First-principles data

1. Ru(0001), with a quarter layer of O in hcp hollows (2×2), after adsorbing 4.0 Cl per nm², 1.01 nm² cell: RPBE//r²SCAN+rVV10 (remark: a rebuilt layer, which a real surface needn't reach; r2SCAN+rVV10 missed its lab check on level shifts) work function 5.02 eV, change in work function from the unmodified surface 0.02 eV
2. clean AlN (101̄0) facet, reaction In(CH3)3(g) → In(CH3)2* + CH3* (dissociative adsorption; In(CH3)2 goes to the N atom and CH3 to the Al atom) at two top atoms that surface each other across a trough (bare Al and bare N), 1.23 nm² cell: HSE06-D3(BJ)//r²SCAN+rVV10 (remark: not checked against measurements) adsorption energy before reaction (negative if bound) -2.53 eV, reaction energy (from the separated reactants to the product) -2.73 eV